First-principles data

When F-43m ZnTe(110) on P212121 BaSiO3(001) is calculated with r²SCAN+rVV10 with HSE06 band edges, the Ev(ZnTe) - Ev(BaSiO₃) is 2.87 eV and the Ec(ZnTe) - Ec(BaSiO₃) is -1.56 eV. We ran r²SCAN+rVV10 with HSE06 band edges on the trigonal SiO₂ (10-10)/tetragonal AgInS₂ (101) interface and found that its Ev(SiO₂) - Ev(AgInS₂) is -2.92 eV and its Ec(SiO₂) - Ec(AgInS₂) is 3.49 eV. We ran r²SCAN+rVV10 with HSE06 band edges on the cubic SrZrO₃ (110)/cubic RbBr (110) interface and found that its Ev(SrZrO₃) - Ev(RbBr) is 0.415 eV and its Ec(SrZrO₃) - Ec(RbBr) is -0.0961 eV. When C2/m As2Te3(100) on Fm-3m PbS(100) is calculated with r²SCAN+rVV10 with HSE06 band edges, the Ev(As₂Te₃) - Ev(PbS) is -0.406 eV and the Ec(As₂Te₃) - Ec(PbS) is -0.185 eV.